DFT results

Y4ZnC2Bi(11-20) surface [#187] (slab thickness = 5.4 Å) was studied in HSE06 hybrid DFT, where its work function φ equals 3.15 eV.
Within HSE06 hybrid DFT, ordered MgIn0.8Al0.2(110) surface [#123] (slab thickness = 6.8 Å) is found to have a work function φ of 3.89 eV.
The (110) surface of Fe4CoAl [P4/mmm] (7.9 Å film) was studied in r2SCAN+rVV10, where its work function φ equals 4.84 eV.
The (11-20) surface of SrGa5 [P6/mmm] (11.4 Å film) was studied in vdW-DF2, where its work function φ equals 3.63 eV.
Ta4W3(010) surface [#8] (slab thickness = 6.4 Å) was studied in r2SCAN meta-GGA, where its work function φ equals 4.10 eV.
Within DFT (PBEsol), SrPtZn(10-10) surface [#189] (slab thickness = 6.3 Å) is found to have a work function φ of 2.57 eV.
ScZnIn(10-10) surface [#189] (slab thickness = 13.1 Å) was studied in DFT (PBEsol), where its work function φ equals 3.97 eV.
A film with its surfaces parallel to the (11-20) planes of HfAgZn (≈9 Å thick, Ag → Mg substitution at the outermost Ag sites) was studied in HISS, where its work function φ equals 4.41 eV.
The (010) surface of ZrRhAs [Pnma] (3.9 Å film) was studied in DFT (PBEsol), where its work function φ equals 4.24 eV.
Within TM, IrAsTe(100) surface [#31] (slab thickness = 9.8 Å) is found to have a work function φ of 4.89 eV.
Within HSE06 hybrid DFT, ScAl2Si2(11-20) surface [#164] (slab thickness = 10.3 Å) is found to have a work function φ of 4.18 eV.
The (100) surface of Hf4NiGe [I422] (12.9 Å film) was studied in DFT (PBEsol), where its work function φ equals 3.25 eV.
YMnPdSi2(100) surface [#119] (slab thickness = 4.0 Å) was studied in r2SCAN meta-GGA, where its work function φ equals 4.24 eV.
Within r2SCAN meta-GGA, the (010) surface of SrCuZn2Ga [Imm2] (8.5 Å film) is found to have a work function φ of 3.54 eV.
Within SG4, a film with its surfaces parallel to the (10-10) planes of YZn2Ga (approximately 7 Å thick, indexed in the ordered unit cell, with La on the outermost Y sites) is found to have a work function φ of 2.69 eV.
A sheet of VSnPt2Se8 [C2/m] (1 layer) was studied in r2SCAN+rVV10, where its work function φ equals 5.91 eV.
A film with its surfaces parallel to the (100) planes of Fe5Rh (≈13 Å thick, Fe → Os substitution at the outermost Fe sites) was studied in TM, where its work function φ equals 5.24 eV.
Within HSEsol, Ti2Nb3N5(110) surface [#139] (slab thickness = 6.5 Å) is found to have a work function φ of 2.71 eV.
Y3Sc7(010) surface [#12] (slab thickness = 9.4 Å) was studied in r2SCAN meta-GGA, where its work function φ equals 2.77 eV.
Within r2SCAN meta-GGA, a film with its surfaces parallel to the (001) planes of SrPd5Bi2 (≈12-Å-thick layer, indices in the ordered crystal's lattice basis) is found to have a work function φ of 4.32 eV.
Ca2MgRh3(10-10) surface [#194] (slab thickness = 4.7 Å) was studied in r2SCAN meta-GGA, where its work function φ equals 2.76 eV.
Within HSE06 hybrid DFT, a (110) film of WMoGe4 (about 9 Å thick, with Ta for the outermost Mo) is found to have a work function φ of 4.15 eV.
A film with its surfaces parallel to the (100) planes of hafnium digermanide (roughly 8 angstroms thick) was studied in optB88-vdW, where its work function φ equals 4.71 eV.
Ru2Ir2CuAl3(10-10) surface [#166] (slab thickness = 4.9 Å) was studied in HSE06 hybrid DFT, where its work function φ equals 4.88 eV.
Within HSE12s, MgV5Ru6(001) surface [#71] (slab thickness = 12.6 Å) is found to have a work function φ of 4.94 eV.
Within r2SCAN+SOC, the (010) surface of ScZr5Rh6 [Cmmm] (20.7 Å film) is found to have a work function φ of 3.92 eV.
The (001) surface of AuAsTe [Pnma] (8.6 Å film) was studied in DFT (PBEsol), where its work function φ equals 4.98 eV.
Within optB88-vdW, TiPtCuAl(110) surface [#216] (slab thickness = 8.6 Å) is found to have a work function φ of 4.55 eV.
Within r2SCAN+SOC, a film with its surfaces parallel to the (001) planes of PtCu2 (≈11 Å thick, Cu → Fe substitution at the outermost Cu sites) is found to have a work function φ of 4.93 eV.
TiVGe(101) surface [#129] (slab thickness = 9.5 Å) was studied in r2SCAN meta-GGA, where its work function φ equals 3.09 eV.
Within WC, a (001) film of Sc4TiSb5 (about 14 Å thick ({100} on the underlying cubic axes), with La for the outermost Sc) is found to have a work function φ of 4.35 eV.
A (110) film of Mg3Ir2Ag (about 11 Å thick (on the ordered crystal's own axes), with Au for the outermost Ag) was studied in HSE06 hybrid DFT (remark: doubtful: the k-mesh, or the interpolation on it, may be too coarse), where its work function φ equals 4.34 eV.